Calculated properties

Crystal	Space group	Case	Method	Remark	in-plane migration barrier, (001) plane [eV]	E_saddle,max (solute hops) − E_min (solute–vacancy pair) [eV]
Ti2AlN	No. 194	vacancy-mediated migration of Cr, Al-site substitutional–vacancy pair, vacancy also on the Al site	RPBE on r2SCAN geometries	not checked against measurements; activation energies built on it missed their lab check	0.78	0.67